First-principles data

Q: What does r²SCAN give for LaZn3As3 [Cm] (metal: Al)?
A: The cathodic limit vs. Al is 0.20 V and the Al capacity of the first reduction step is 320 mAh/g.